First-principles data

When cyclo[CH2CH2CHCHCH]* → CpH* + H* on Ir(211) is calculated with r2SCAN+rVV10//rev-vdW-DF2 (remark: the same calculation in rev-vdW-DF2 missed its lab check), the activation energy from the adsorbed reactant is 0.08 eV.
We ran rev-vdW-DF2 on SiH3OCH(CH2N(CH3)2)(CH3)* → SiH2OCH(CH2N(CH3)2)(CH3)* + H* on the Si-terminated NiSi2(111) surface (remark: this method missed its lab check; it probably has a faster way to split) and found that its activation energy from the adsorbed reactant is 0.78 eV and its transition-state energy relative to the gas-phase reactant is -0.12 eV.
When CHC* → CH* + C* on Si-terminated tetragonal MoSi2(112) is calculated with r2SCAN+rVV10//rev-vdW-DF2 (remark: the same calculation in rev-vdW-DF2 missed its lab check; a much lower path may exist), the activation energy from the adsorbed reactant is 2.28 eV.
When WOCl4(ads) → WCl4(ads) + O(ads) on Si-terminated tetragonal WSi2(112) is calculated with rev-vdW-DF2 (remark: this method missed its lab check; the surface itself rearranges; a lower path, on which other bonds change too, may exist; a reactant or product has no intact minimum), the activation energy from the adsorbed reactant is 1.05 eV and the transition-state energy relative to the gas-phase reactant is -1.27 eV.
We ran RPBE//rev-vdW-DF2 on the reaction AlH(EtCp)* → AlH* + (EtCp)* on Al/Ir-terminated IrAl(110) and found that its activation energy from the adsorbed reactant is 0.28 eV.
When the reaction Mo((CH3)3CN)2* → Mo(CH3C(CH2)(CH3)N)((CH3)3CN)* + H* on Mo/N-terminated β-Mo2N(001) is calculated with RPBE//rev-vdW-DF2 (remark: the program warned about an electronic state), the activation energy from the adsorbed reactant is 1.00 eV.
We ran rev-vdW-DF2 on the reaction Rh(CH2CHCH2)(CH2CHCH)* → Rh(CH2CHCH2)* + CH2CHCH* on Si-terminated MnP-type RhSi(011) (axes b < a < c) (remark: this method missed its lab check; the saddle has no imaginary mode on a rigid slab; the barrier may be too low, as DFT didn't follow the whole path) and found that its activation energy from the adsorbed reactant is 0.55 eV.
When CH3NCH2_ad → CH3NCH_ad + H_ad on δ-Ni2Si (100) (Ni-terminated, axes b < a < c) is calculated with rev-vdW-DF2 (remark: this method missed its lab check), the activation energy from the adsorbed reactant is 0.39 eV and the transition-state energy relative to the gas-phase reactant is -1.10 eV.
We ran RPBE//rev-vdW-DF2 on the reaction Ti(NH)Br4* → Ti(NH)Br3* + Br* on N/Ti-terminated TiN(100) and found that its activation energy from the adsorbed reactant is 0.31 eV.
We ran rev-vdW-DF2 on (CH3)3CNH2(a) → (CH3)3CNH(a) + H(a) on the Al-terminated (110) face of Al3Ta (remark: this method missed its lab check) and found that its activation energy from the adsorbed reactant is 1.19 eV and its transition-state energy relative to the gas-phase reactant is 0.02 eV.
We ran r2SCAN+rVV10//rev-vdW-DF2 on the reaction RuF4* → RuF3* + F* on Al-terminated RuAl(100) precovered with 5.6 CH3 per nm² (lateral cell area: 1.07 nm²) (remark: the same calculation in rev-vdW-DF2 missed its lab check on clean surfaces' barriers; the layer rearranges into a higher form than its reference, and a lower one may exist) and found that its activation energy from the adsorbed reactant is 0.77 eV, its reverse activation barrier from the separately adsorbed products is 1.95 eV and its ΔE_TS relative to the clean surface (gas-phase reference for both) is 1.28 eV.
We ran RPBE//rev-vdW-DF2 on CCHCHCHCO* → CCHCCHCO* + H* on Co(0001) and found that its activation energy from the adsorbed reactant is 0.72 eV.
We ran r2SCAN+rVV10//rev-vdW-DF2 on the surface reaction SiN(CH3)2_ads → N(CH3)2_ads + Si_ads on NiSi(111) terminated by both Ni and Si atoms (remark: the same calculation in rev-vdW-DF2 missed its lab check) and found that its activation energy from the adsorbed reactant is 0.52 eV.
We ran rev-vdW-DF2 on the decomposition of adsorbed Si(CH3)(OC(CH3)(CHC(CH3)(O))) to adsorbed SiOC(CH3)(CHC(CH3)(O)) and adsorbed CH3 on Cu(111) (remark: this method missed its lab check) and found that its activation energy from the adsorbed reactant is 1.47 eV.
When the elementary step CH3C* + * → CH3* + C* on Rh(211) is calculated with RPBE//rev-vdW-DF2, the activation energy from the adsorbed reactant is 1.48 eV.
We ran r2SCAN+rVV10//rev-vdW-DF2 on CH3N(C)CH2C* → CH3N(C)CHC* + H* on Ni(111) (remark: the same calculation in rev-vdW-DF2 missed its lab check) and found that its activation energy from the adsorbed reactant is 0.89 eV.
When the reaction CH2C(O)CC(C)O* → CHC(O)CC(C)O* + H* on Mo(321) is calculated with optB88-vdW//rev-vdW-DF2 (remark: the same calculation in rev-vdW-DF2 missed its lab check), the activation energy from the adsorbed reactant is 0.44 eV.
We ran rev-vdW-DF2 on the reaction NH3* → NH2* + H* on Ru(10-15) precovered with 8.9 O per nm² (1.35 nm² cell) (remark: this method missed its lab check on clean surfaces' barriers; the layer rearranges into a higher form than its reference, and a lower one may exist; the barrier may be too high, as the path starts above the reactants' lowest state; the search may have missed a lower arrangement of the layer) and found that its activation energy from the adsorbed reactant is 1.72 eV and its reverse activation barrier from the separately adsorbed products is 1.07 eV.
We ran r2SCAN+rVV10//rev-vdW-DF2 on Al(CH3)Cl(a) → Al(CH3)(a) + Cl(a) on the Al-terminated (001) face of θ-CuAl2 (remark: the same calculation in rev-vdW-DF2 missed its lab check) and found that its activation energy from the adsorbed reactant is 0.55 eV.
When the reaction Ta(N(CH3)2)2(NH)* → Ta(N(CH3)2)(NH)* + N(CH3)2* on N-terminated ε-TaN(10-11) is calculated with rev-vdW-DF2 (remark: this method missed its lab check), the activation energy from the adsorbed reactant is 1.14 eV.
We ran RPBE//rev-vdW-DF2 on the surface dissociation step CH3CCHCCH2* + * → CH3CCHCCH* + H* on Co/Si-terminated CoSi(100) and found that its activation energy from the adsorbed reactant is 0.31 eV.
When breakdown of CH3N(C)CH already adsorbed on tungsten (110) into CH3NC* and CH* is calculated with r2SCAN+rVV10//rev-vdW-DF2 (remark: the same calculation in rev-vdW-DF2 missed its lab check), the activation energy from the adsorbed reactant is 0.54 eV.
When the fragmentation of surface-bound Al(iPr-amd)Cl2 into AlCl2 and iPr-amd adsorbates on the (110) face of NiAl (Al/Ni-terminated) (iPr-amd: N,N'-diisopropylacetamidinate) is calculated with r2SCAN+rVV10//rev-vdW-DF2 (remark: the same calculation in rev-vdW-DF2 missed its lab check), the activation energy from the adsorbed reactant is 0.47 eV and the transition-state energy relative to the gas-phase reactant is -0.78 eV.
We ran r2SCAN+rVV10//rev-vdW-DF2 on SiH2F2(a) → SiH2F(a) + F(a) on the Si-terminated (10-12) face of NbSi2 (remark: the same calculation in rev-vdW-DF2 missed its lab check) and found that its activation energy from the adsorbed reactant is 0.60 eV and its transition-state energy relative to the gas-phase reactant is -0.36 eV.